Calculated properties

crystal, system, method, remark, result
"Ti–Nb pair (neutral atoms, isolated)", "lowest state found, a positive value means Nb is the positive end of the dipole", scalar-relativistic r2SCAN, -, dipole moment (1.2 Å apart) 0.20 D; dipole moment (1.3 Å apart) -0.20 D; dipole moment (1.4 Å apart) -0.51 D; dipole moment (1.5 Å apart) -0.72 D; dipole moment (1.6 Å apart) -0.77 D; dipole moment (1.8 Å apart) -0.69 D
gaseous SiEtF, name: ethylfluorosilicon, ωB97M-V without VV10//ωB97X-D3(BJ), -, dipole moment 1.66 D
gaseous Ni(tmeda)Cl2, tmeda: tetramethylethylenediamine, PBE0-D3(BJ), -, dipole moment 7.77 D; HOMO energy -6.90 eV; calculated HOMO-LUMO gap 5.13 eV; zero-point energy 604.5 kJ/mol; standard entropy at 298 K 502 J/(mol K)
gaseous Ga2(tBu)4(C2H6NO)2 (C2H6NO has SMILES CN(C)[O-]), "from the crystal with space group P-1, 2 formula units per primitive cell", rev-vdW-DF2, -, dipole moment 1.91 D; mean Ga-O bond length 1.996 Å; mean Ga-C bond length 2.044 Å; mean Ga-N bond length 2.160 Å
gaseous Li(dmamp), dmamp: 1-dimethylamino-2-methyl-2-propoxo, PBE0-D3(BJ), -, dipole moment 5.50 D; HOMO energy -5.42 eV; calculated HOMO-LUMO gap 4.78 eV; zero-point energy 525.4 kJ/mol; standard entropy at 298 K 412 J/(mol K); harmonic wavenumber of the strongest infrared band 2989 cm-1
"Cu–Lu pair (neutral atoms, isolated)", "lowest state found, a positive value means Lu is the positive end of the dipole", scalar-relativistic r2SCAN, -, dipole moment (0.8 Å apart) 4.00 D; dipole moment (0.9 Å apart) 4.06 D; dipole moment (1 Å apart) 4.18 D; dipole moment (1.1 Å apart) 4.25 D; dipole moment (1.2 Å apart) 4.23 D; dipole moment (1.3 Å apart) 4.22 D
gaseous ZnO, name: zinc monoxide, ωB97M-V without VV10//ωB97X-D3(BJ), spin-contaminated, dipole moment 2.64 D
"Nb–Cd pair (neutral atoms, isolated)", "lowest state found, a positive value means Cd is the positive end of the dipole", scalar-relativistic r2SCAN, -, dipole moment (0.3 Å apart) -1.14 D; dipole moment (0.35 Å apart) -2.73 D; dipole moment (0.4 Å apart) -2.13 D; dipole moment (0.45 Å apart) -1.14 D; dipole moment (0.5 Å apart) -3.24 D; dipole moment (0.6 Å apart) -4.63 D
gaseous RuO(C6H6), -, ωB97X-D3(BJ), -, dipole moment 5.50 D
gaseous C2H, name: ethynyl radical, ωB97M-V without VV10//ωB97X-D3(BJ), -, dipole moment 0.79 D
gaseous SiH3(CH2tBu), -, PBE0-D3(BJ), -, dipole moment 0.96 D; HOMO energy -8.37 eV; calculated HOMO-LUMO gap 8.13 eV; zero-point energy 457.4 kJ/mol; standard entropy at 298 K 376 J/(mol K); harmonic wavenumber of the strongest infrared band 2210 cm-1
gaseous Al(N(CH3)2)2(iPr-amd), "iPr-amd: N,N'-diisopropylacetamidinate", PBE0-D3(BJ), -, dipole moment 4.09 D; HOMO energy -5.22 eV; calculated HOMO-LUMO gap 4.82 eV; zero-point energy 1074.2 kJ/mol; standard entropy at 298 K 669 J/(mol K)
an isolated pair of neutral Sc and Br atoms, "lowest electronic state found, positive if the Br end is positive", scalar-relativistic r2SCAN, -, dipole moment (1.2 Å apart) 0.63 D; dipole moment (1.3 Å apart) 0.05 D; dipole moment (1.4 Å apart) -0.93 D; dipole moment (1.5 Å apart) -1.14 D; dipole moment (1.6 Å apart) -1.12 D; dipole moment (1.8 Å apart) -1.02 D
"Br–Te pair (neutral atoms, isolated)", "lowest state found, a positive value means Te is the positive end of the dipole", scalar-relativistic r2SCAN, -, dipole moment (1.3 Å apart) -2.24 D; dipole moment (1.4 Å apart) -2.19 D; dipole moment (1.5 Å apart) -2.06 D; dipole moment (1.6 Å apart) -1.86 D; dipole moment (1.8 Å apart) -1.34 D; dipole moment (2 Å apart) -0.72 D
gaseous Hf(OH)2, name: dihydroxohafnium, ωB97M-V without VV10//ωB97X-D3(BJ), -, dipole moment 1.70 D
"Be–Sr pair (neutral atoms, isolated)", "lowest state found, a positive value means Sr is the positive end of the dipole", scalar-relativistic r2SCAN, -, dipole moment (0.35 Å apart) -0.49 D; dipole moment (0.4 Å apart) -0.59 D; dipole moment (0.45 Å apart) -0.49 D; dipole moment (0.5 Å apart) -0.33 D; dipole moment (0.6 Å apart) -0.04 D; dipole moment (0.7 Å apart) 3.05 D